Simulation summary

bare RuAl(110) surface, C atom (bonded to 3 H and N; one of 2 alike) of intact adsorbed SiMe3(NMe2), coverage 1.00 per nm² by r2SCAN ΔSCF on r2SCAN+rVV10 geometries (remark: its lab check passed, but had no case like this) → core-level C 1s binding energy (from the Fermi level, calibrated to one measured line) 285.70 eV
dried non-crystalline SiO2 with strained, surface-exposed Si and free OH at an areal density of 1.4 nm⁻², C atom (in C11H13Hf; bonded to 3 H and Hf) of reacted HfCp2Me2 (split into C11H13Hf (on O) and CH3 (on Si)), coverage 0.69 per nm² by r2SCAN ΔSCF on r2SCAN+rVV10 geometries (remark: its lab check passed, but had no case like this; one small patch, and a learned potential made the glass; the surface is metastable, as it has a lower form; other products may be lower) → core-level C 1s binding energy (from the vacuum level of the adsorbate-free surface, calibrated to one measured line) 288.56 eV
gaseous tris(ethylcyclopentadienyl)yttrium (Y(EtCp)3), C atom (bonded to H, 2 C and Y; C-C 1.41 Å, C-Y 2.73 Å; one of 6 alike), isolated molecule by HSE06 ΔSCF on r2SCAN+rVV10 geometries (remark: its lab check passed, but lacked some of these elements) → core-level C 1s binding energy (from the vacuum level, calibrated to one measured line) 289.30 eV, core-level C 1s binding-energy shift (relative to C bonded to 4 H in gaseous CH4) -1.54 eV
clean Ir(111), C atom (bonded to 3 F and C; C-F 1.34 to 1.35 Å, C-C 1.52 Å) of intact adsorbed hexafluoroacetylacetone (enol), coverage 0.98 per nm² by r2SCAN ΔSCF on r2SCAN+rVV10 geometries (remark: its lab check passed, but had no case like this) → core-level C 1s binding energy (from the Fermi level, calibrated to one measured line) 291.45 eV
bare Si(100) in the p(2×2) buckled-dimer reconstruction, C atom (in C4H10Ga; bonded to 3 H and C; one of 2 alike) of reacted GaEt3 (split into C4H10Ga (on Si) and C2H5 (on Si)), coverage 0.85 per nm² by r2SCAN ΔSCF on r2SCAN+rVV10 geometries (remark: its lab check passed, but had no case like this; other products may be lower) → core-level C 1s binding energy (from the vacuum level of the adsorbate-free surface, calibrated to one measured line) 289.49 eV
Ru(0001)-(2×2) with 0.25 ML of O in hcp sites, C atom (in C6H18HfN3; bonded to 3 H and N; one of 6 alike) of the adsorbed product of the step Hf(NMe2)4 → Hf(NMe2)3* + NMe2*, coverage 0.99 per nm² by r2SCAN ΔSCF on r2SCAN+rVV10 geometries (remark: its lab check passed, but had no case like this; the product may have lower forms) → core-level C 1s binding energy (from the Fermi level, calibrated to one measured line) 285.20 eV
OH-terminated MgO(111) with a bridging OH density of 13.1 nm⁻², C atom (bonded to 3 H and Al; one of 3 alike) of intact adsorbed AlMe3, coverage 1.09 per nm² by r2SCAN ΔSCF on r2SCAN+rVV10 geometries (remark: its lab check passed, but had no case like this) → core-level C 1s binding energy (from the vacuum level of the adsorbate-free surface, calibrated to one measured line) 286.38 eV
TiN(111) covered by 2/3 ML O + 1/3 ML OH, both on the N sites that continue the bulk lattice, C atom (bonded to 3 H and O; one of 4 alike) of intact adsorbed Hf(OMe)4, coverage 1.08 per nm² by PBEsol ΔSCF on r2SCAN+rVV10 geometries (remark: its lab check passed, but had no case like this; an idealized termination; the hole is probably overscreened in this small cell) → core-level C 1s binding energy (from the Fermi level, calibrated to one measured line) 287.45 eV
bare amorphous InGaZnO4, C atom (bonded to 3 H and Si; one of 2 alike) of intact adsorbed SiMe2(NMe2)2, coverage 0.86 per nm² by PBEsol ΔSCF on r2SCAN+rVV10 geometries (remark: its lab check passed, but had no case like this; one small patch, and a learned potential made the glass) → core-level C 1s binding energy (from the vacuum level of the adsorbate-free surface, calibrated to one measured line) 290.66 eV
Mo(110)-(2×1) with 0.5 ML of O in threefold hollow sites, C atom (in C8H8O2Ru; bonded to O and Ru) of reacted tricarbonyl(1,3-cyclohexadiene)ruthenium (split into C8H8O2Ru (on Mo and O) and CO (on Mo)), coverage 0.89 per nm² by RPBE ΔSCF on r2SCAN+rVV10 geometries (remark: its lab check passed, but had no case like this; other products may be lower) → core-level C 1s binding energy (from the Fermi level, calibrated to one measured line) 285.68 eV
AlN(10-10), with one NH2 on each top Al and one H on each top N, C atom (in C2H5Al; bonded to 3 H and C) of the adsorbed product of the step N-H* + N-AlEt2* → (N)2AlEt* + C2H6 (earlier: AlEt3 monomer binds at N-H and loses Et as C2H6), coverage 1.08 per nm² by PBEsol ΔSCF on r2SCAN+rVV10 geometries (remark: its lab check passed, but had no case like this; the product may have lower forms) → core-level C 1s binding energy (from the vacuum level of the adsorbate-free surface, calibrated to one measured line) 289.05 eV
clean W(110), C atom (in C2H6N; bonded to 3 H and N; one of 2 alike) of the adsorbed product of the step Ti(NMe2)4 → Ti(NMe2)3* + NMe2*, coverage 0.88 per nm² by PBEsol ΔSCF on r2SCAN+rVV10 geometries (remark: its lab check passed, but had no case like this; the product may have lower forms) → core-level C 1s binding energy (from the Fermi level, calibrated to one measured line) 285.28 eV